DFT results

the reaction Rh(Me-amd)(CO)2(g) + 5/2 O3(g) → Rh(s) + 2 HCN(g) + 3 CO(g) + 5/2 O2(g) + CH4(g) + 3/2 H2O(g) (Me-amd: N,N'-dimethylacetamidinate) was studied in rev-vdW-DF2 (remark: this method missed its lab check, putting depositions too far uphill), where its electronic reaction energy equals -3.83 eV, its reaction free energy with each gas at 1 bar (200 °C) equals -8.75 eV, its reaction free energy with each gas at 1 bar (300 °C) equals -9.69 eV and its reaction free energy with each gas at 1 bar (400 °C) equals -10.63 eV.
aqueous [Ga(C2H7NO)(C2H8NO)(OH)(H2O)2]³⁺ (octahedral, singlet, ligand bound by 2 alcohol OH and 1 amine N, protonated at amine N and coordinated alcohol O ×2; ligand, in any protonation state: ethanolamine) was studied in B3LYP-D4/C-PCM with no outer waters, where its bond length from Ga to the ligand's amine N equals 2.037 Å, its shortest bond length from Ga to the ligand's alcohol OH equals 2.073 Å, its longest bond length from Ga to the ligand's alcohol OH equals 2.085 Å, its bond length from Ga to hydroxide equals 1.862 Å, its shortest bond length from Ga to water equals 2.043 Å and its longest bond length from Ga to water equals 2.078 Å.
Within ωB97M-V//r2SCAN+rVV10, the etch step (*Si)SiCl3 + HCl(g) → *SiH + SiCl4(g) (HCl breaking the last Si-Si back bond; once the site has reacted with 2 HCl) on Si(111) capped by a monolayer of H, one on each topmost Si (lateral cell area of 1.15 nm²) (remark: not checked against measurements; other bonds change too) is found to have a reaction energy (from the separated reactants to the adsorbed products, before desorption) of -0.88 eV.
wurtzite-structure Al$_{0.67}$Sc$_{0.33}$N containing 2.08 at.% calcium and 2.08 at.% titanium relative to total cations (fully relaxed, single Al$_{30}$Sc$_{16}$TiCaN$_{48}$ SQS) was studied in PBEsol (remark: not checked against measurements), where its lattice constant a equals 3.290 Å and its lattice constant c equals 4.967 Å.
Within r2SCAN, a Zn atom (bonded to 4 O; 3.34 Å from the defect) at an O vacancy holding one H (charge +1; as H on metal; the missing O was bonded to 3 Ga; nearest metals Ga at 2.0 Å, Ga at 2.4 Å, Ga at 2.5 Å, Ga at 3.1 Å and Zn at 3.5 Å) in a-Ga-Zn-O (cation ratio Ga:Zn = 5:1) (remark: not checked against measurements; a learned potential made the glass; without the cell's charged background, about 0.2 eV higher per unit of positive charge; with the core hole its sign may differ) is found to have an initial-state Zn 1s binding-energy shift (relative to its element's mean in the defect-free film) of 0.33 eV and an initial-state Zn 1s binding-energy shift (relative to the same atom without the defect) of 0.05 eV.
Within r2SCAN+rVV10, wurtzite-structure AlN containing 4.17 at.% boron and 4.17 at.% yttrium relative to total cations (fully relaxed, single Al$_{44}$B$_{2}$Y$_{2}$N$_{48}$ SQS) is found to have a static permittivity perpendicular to c (at fixed strain) of 8.50 and a static permittivity along c (at fixed strain) of 9.74.
Within PBEsol, Pca21-phase ZrO$_{2}$ in which Si fills adjacent cation planes normal to b in turn, on 6.25% of the cation sites (Zr$_{30}$Si$_{2}$O$_{64}$ supercell, cell shape and volume relaxed to zero stress) (remark: not checked against measurements) is found to have a mean optical permittivity of 5.40.
The reaction O-H* + HfCpCl3 → O-HfCl3* + CpH (HfCpCl3 = trichloro(cyclopentadienyl)hafnium) at a full inhibitor layer of bis(dimethylamino)dimethylsilane (bound by SiMe2(NMe2)2 + H* → SiC4H12N* + C2H7N; 2.1 per nm²) on a-SiO$_{2}$ (4.1 OH/nm²) (lateral cell area: 1.45 nm²) was studied in optB88-vdW//r2SCAN+rVV10 (remark: not checked against measurements; one patch of a glass that a learned potential made; the separated products may be too high; the slab has a lower form), where its reaction energy (from the separated reactants to the separated products) equals 0.37 eV.